Calculated properties

PBEsol ΔSCF on r2SCAN+rVV10 geometries gives a Hf atom (bonded to 4 N, and to 3 Co of the surface) of intact adsorbed Hf(NEtMe)4 on clean CoSi2(111) surface with Si–Co–Si trilayer termination (coverage 0.91 per nm²) (remark: its lab check passed, but had no case like this; its calibration, in a metal, may not carry over; less sure for a transition metal in a compound) a BE(Hf 4f7/2) relative to the Fermi edge with single-line experimental calibration of 15.65 eV.

r2SCAN ΔSCF predicts that the Na_Zn–F_O pair in wurtzite ZnO (P63mc, no. 186) (charge 0, atom: Na with 3 O at 2.16 to 2.18 Å and 1 F at 2.19 Å, part of the defect) (remark: such values missed their lab check, which had only other elements) has a Na 1s core-level shift with respect to Na_Zn in the -1 charge state of 0.92 eV, a Na 1s initial-state CLS vs. Na_Zn (q = -1) of 0.83 eV and a final-state screening term in ΔEB(Na 1s) relative to Na_Zn(q = -1) of 0.09 eV.

a collision-limit estimate on ωB97M-V//PBE0-D3(BJ) gives the gas-phase reaction Zr(NMe2)(OMe)3 → Zr(NMe2)(OMe)2 + OMe (remark: not checked against measurements) a maximum possible log10 k∞ at 200 °C, k∞ in s⁻¹ of -32.4, a maximum possible log10 k∞ at 300 °C, k∞ in s⁻¹ of -23.4 and a maximum possible log10 k∞ at 400 °C, k∞ in s⁻¹ of -17.1.

r2SCAN with semicore states gives a Ga atom (bonded to 5 O at 1.82 to 2.16 Å) in amorphous Ga-Zn-O with Ga:Zn = 2:1 (defect-free, quenched sample 1) (remark: such values missed their lab check; a learned potential made the glass; the sign means little, as η is near 1) a gallium-71 quadrupolar coupling C_Q of -22.9 MHz.

r2SCAN + transition-state theory with a kT/h prefactor predicts that missing O atom near the interface of amorphous Al2O3 with amorphous InGa3Zn2O8 (1.2 Å into the amorphous Al2O3 from interface 1, total charge +2, reaction: H in the O vacancy + H on a nearby anion → the vacancy + H2) (remark: one path at one site in one model; may include a change elsewhere in the stack; not checked against measurements) has a log10(kf/s⁻¹) with zero-point energy correction at 125 °C of -4.4, a log10(kf/s⁻¹) with zero-point energy correction at 400 °C of 2.9, a base-10 logarithm of the reverse rate constant (s⁻¹) including zero-point energy at 125 °C of 6.8 and a base-10 logarithm of the reverse rate constant (s⁻¹) including zero-point energy at 400 °C of 9.5.

r2SCAN on r2SCAN+rVV10 geometries gives the reaction Al-O + HF → Al-F + H-O of one molecule with one Al-O bond in vitreous Al2O3 (at one 1.88 Å bond picked for a low transition state, with the attacked Al bonded to 5 O, and the leaving O to 3 Al at angles of 94° and 131° to the bond) (remark: barely checked against measurements; a learned potential made the glass; probably about 0.2 eV too low, to judge by coupled cluster on molecules; the search is unsure in glasses with a metal) an energy of the transition state with respect to the separated reactants (free molecule and glass) of -0.38 eV.

PBEsol on r2SCAN geometries gives an extra Cs atom in hydrogenated amorphous silicon carbonitride (SiCN:H) with 39% H (charge +1, Fermi level at mid-gap, mean over cells' lowest sites) (remark: not checked against measurements; the glass is a bond-switching model; the glass settled further in some cells) a formation energy with μ_Cs = E(bulk Cs) of -0.74 eV and a solution energy referenced to the isolated Cs atom of -1.52 eV.

PBEsol on rescaled r2SCAN geometries predicts that an unsupported (11-20) film with a thickness of 0.69 nm, made of Os (P63/mmc, no. 194) (5 atomic layers, 300 K, current along [1-100]) (remark: not checked against measurements) has a ballistic conductance per unit width for a Fermi level shift of -0.2 eV of 6.76 G₀/nm, a ballistic conductance per unit width for a Fermi level shift of -0.1 eV of 7.79 G₀/nm, a ballistic conductance per unit width for a Fermi level shift of +0.1 eV of 8.28 G₀/nm and a ballistic conductance per unit width for a Fermi level shift of +0.2 eV of 7.74 G₀/nm.